Simulation summary

Li₁₅Au₄ (I4̄3d, No. 220) was studied in r2SCAN, where its number of 5d electrons per gold atom in filled states equals 9.9 and its normalized first moment of the occupied Au 5d projected density of states about E_F equals -4.64 eV.

Within r²SCAN+rVV10, C₈H₈ClN₃S (P1̄, No. 2) is found to have a number of 3p electrons per sulfur atom in filled states of 4.5, a normalized first moment of the occupied S 3p projected density of states about the VBM of -1.38 eV, a number of 3p electrons per chlorine atom in filled states of 5.1 and a normalized first moment of the occupied Cl 3p projected density of states about the VBM of -3.59 eV.